First-principles data

| formula | symmetry | theory | result |
|---|---|---|---|
| zinc-blende Ge0.5Si0.5 | - | r²SCAN shifted to the HSE06 gap | long-wavelength refractive index 3.46; electronic part of the relative permittivity (εel) 12.0; refractive index at 589 nm 4.00; direct optical absorption onset E_onset at 1 μm⁻¹ 2.62 eV; computed E_onset − Eg 1.53 eV; direct optical absorption onset E_onset at 10 μm⁻¹ 2.87 eV |
| GdZrAu2Ga2 | #187 | r2SCAN | magnitude of the Zr quadrupole coupling constant 7.15 MHz; highest Zr NQR frequency 2.14 MHz; gallium electric field gradient (Vzz) 6.66 ×10²¹ V/m²; ηQ(Ga) 0.00; magnitude of the Ga quadrupole coupling constant 27.5 MHz; highest Ga NQR frequency 13.8 MHz |
| RhPt6Au | C2/m | r2SCAN | magnetization M 0.43 Bohr magnetons per atom |
| Ba3Zn2Si2 | #12 | r2SCAN | wavelength of the dip in reflectivity 420 nm; reflectance R(λ_dip) 38 % |
| PtSe2 | Pnma | r²SCAN shifted to the HSE06 gap | long-wavelength refractive index 4.55; electronic part of the relative permittivity (εel) 20.7; refractive index at 589 nm 4.80; long-wavelength Δn 0.494; Δn(589 nm) 0.635; direct optical absorption onset E_onset at 1 μm⁻¹ 0.89 eV |
| Ag5(AsO4)Se | #129 | HSE06 | computed minimum vertical gap between the valence and conduction bands 1.48 eV; computed band-gap energy (incl. SOC) 1.11 eV |
| TlMnF3 | Pm-3m | r²SCAN+U shifted to the HSE06 gap | direct optical absorption onset E_onset at 10 μm⁻¹ 5.73 eV; optical absorption coefficient for vertical transitions at a wavelength of 589 nm 0.00 per μm; ideal solar cell efficiency for a 0.5 μm thick absorber with direct absorption only 0.0 % |
| Na2ScInO4 | #10 | HSE06 | computed bandgap energy 4.50 eV |